first transition state in the aqueous cleavage of the Si-N bond of Si(SiH3)(NH2)2-NHSiH3 (a cluster model of silicon-rich nitride) by OH⁻, 3 further explicit waters, etchant at 1 mol/L, associative path; at this point: Si-O forms by ωB97M-V/SMD//B3LYP-D4 -> Si(central)–N(leaving) Wiberg index 0.77, charge of the central Si in Knizia's intrinsic atomic orbital scheme 1.37 e, IAO partial charge of the leaving nitrogen atom -1.17 e, bond order (Wiberg) of the nascent Si–O bond 0.18